Formula, Symmetry, Case, Theory, Remark, ⟨ε⊥⟩ [%]
MgCdZn2S4, P3m1, uniaxial [0001] strain of -1.5%, DFT-PBEsol, -, 0.464
AgIn2, R3m, uniaxial [11-20] strain of -0.75%, DFT-PBE, -, 0.355
Ba2BiTaO6, I4/m, uniaxial [001] strain of -1.2%, DFT (LDA), -, 0.366
B5AlN6, R3, uniaxial [0001] strain of +1%, DFT-PBE, -, -0.126
RuNi6Al, P4/mmm, uniaxial [110] strain of +1.6%, DFT-PBE, -, -0.591
BaCuGaP2, I-4m2, uniaxial [100] strain of +0.5%, DFT-PBEsol, doubtful, -0.143
rutile GeO2, -, uniaxial [001] strain of -3%, DFT-PBE, -, 1.165
LiPt6Pd, P4/mmm, uniaxial [001] strain of -3%, DFT-PBE, -, 1.183
δ′-NbN, P63/mmc, uniaxial [0001] strain of +2%, DFT-PBEsol, -, -0.407
BaMnSb2, I4/mmm, uniaxial [110] strain of -1.5%, DFT-r2SCAN, -, 0.416
HfTaMoC3, P-3m1, -1.5% uniaxial strain along [11-20], DFT-r2SCAN, -, 0.358
BiIn3O6, R3, uniaxial [11-20] strain of +1%, DFT-PBE, -, -0.366